DFT results

Y5Sm11O24 [P1, no. 1]
functional: r2SCAN meta-GGA
calculated density: 6.48 g/cm3
signed distance to the hull of all other phases (positive above): 6 meV atom⁻¹

In2LaSe4 [R-3m, no. 166]
functional: rev-vdW-DF2
calculated density: 5.04 g/cm3
signed distance to the hull of all other phases (positive above): 138 meV atom⁻¹
density of states at the Fermi level: 0.52 per eV per atom

Sr8As5Cl [I-4, no. 82]
functional: r²SCAN+rVV10
calculated density: 4.42 g/cm3
signed distance to the hull of all other phases (positive above): -6 meV atom⁻¹
cohesive energy (E_coh): 3.86 eV per atom

Ni13Mg2Ca3 [R-3m, no. 166]
functional: r2SCAN meta-GGA
calculated density: 6.27 g/cm3
signed distance to the hull of all other phases (positive above): 0 meV atom⁻¹
cohesive energy (E_coh): 4.03 eV per atom
density of states at the Fermi level: 0.68 per eV per atom

enargite-type copper thiophosphate
functional: r2SCAN meta-GGA
calculated density: 4.24 g/cm3
signed distance to the hull of all other phases (positive above): -63 meV atom⁻¹
cohesive energy (E_coh): 3.72 eV per atom

NdYTe2 [R3m]
functional: r²SCAN+rVV10
calculated density: 6.66 g/cm3
signed distance to the hull of all other phases (positive above): -10 meV atom⁻¹
density of states at the Fermi level: 0.28 per eV per atom

As2TeSe2 [P2_1/c, no. 14]
functional: r²SCAN+rVV10
calculated density: 5.23 g/cm3
signed distance to the hull of all other phases (positive above): -2 meV atom⁻¹
cohesive energy (E_coh): 2.90 eV per atom

Ag6SrSi2 [P4/mmm, no. 123]
functional: r²SCAN+rVV10
calculated density: 7.82 g/cm3
signed distance to the hull of all other phases (positive above): 28 meV atom⁻¹
cohesive energy (E_coh): 3.55 eV per atom
density of states at the Fermi level: 0.27 per eV per atom

HgAg2GeS4 [Pc, no. 7]
functional: r²SCAN+rVV10
calculated density: 5.63 g/cm3
signed distance to the hull of all other phases (positive above): -6 meV atom⁻¹
cohesive energy (E_coh): 3.22 eV per atom
experimental value: HgAg2GeS4 (orthorhombic): density = 5.629 g/cm³ (calculated from X-ray cell)

Ba4SnRu3O12 [R-3m]
functional: r2SCAN meta-GGA
calculated density: 6.91 g/cm3
signed distance to the hull of all other phases (positive above): 15 meV atom⁻¹
cohesive energy (E_coh): 5.35 eV per atom

Al5Ba3 [P6_3/mmc, no. 194]
functional: r2SCAN meta-GGA
calculated density: 3.77 g/cm3
signed distance to the hull of all other phases (positive above): 6 meV atom⁻¹
cohesive energy (E_coh): 3.30 eV per atom
density of states at the Fermi level: 0.40 per eV per atom

Al5IrSc [P4/mmm, no. 123]
functional: r2SCAN meta-GGA
calculated density: 5.20 g/cm3
signed distance to the hull of all other phases (positive above): 9 meV atom⁻¹
cohesive energy (E_coh): 4.85 eV per atom
density of states at the Fermi level: 0.27 per eV per atom

ordered Hg0.75Cd0.25Se [Pmn2_1, no. 31]
functional: r²SCAN+rVV10
calculated density: 7.40 g/cm3
signed distance to the hull of all other phases (positive above): 25 meV atom⁻¹
cohesive energy (E_coh): 2.14 eV per atom
density of states at the Fermi level: 0.00 per eV per atom

TiSi2O6 [C2/c, no. 15]
functional: r²SCAN+rVV10
calculated density: 2.78 g/cm3
signed distance to the hull of all other phases (positive above): 65 meV atom⁻¹
cohesive energy (E_coh): 6.59 eV per atom

ZnMg2Se2S [Cmc2_1, no. 36]
functional: r2SCAN meta-GGA
calculated density: 3.53 g/cm3
signed distance to the hull of all other phases (positive above): 30 meV atom⁻¹
cohesive energy (E_coh): 3.45 eV per atom

ZrOsSi [Pnma]
functional: r2SCAN meta-GGA
calculated density: 10.58 g/cm3
signed distance to the hull of all other phases (positive above): 5 meV atom⁻¹
cohesive energy (E_coh): 7.07 eV per atom
density of states at the Fermi level: 0.13 per eV per atom